Computed values

r²SCAN run on IrRhPt10 (space group I4/mmm, #139), ε_biax = +1.5% in the (001) plane finished: out-of-plane strain normal to (001) = -1.939 %
HSE run on Cu2InAlSe4 (space group I-4, #82), ε_biax = +0.75% in the (001) plane finished: out-of-plane strain normal to (001) = -0.919 %
r²SCAN run on CaAl2Te4 (space group P4/nbm, #125), ε_biax = +0.5% in the (001) plane finished: out-of-plane strain normal to (001) = -0.182 %
r²SCAN run on Be2STe (space group I-42d), +3.6% biaxial strain in the (001) plane finished: out-of-plane strain normal to (001) = -2.896 %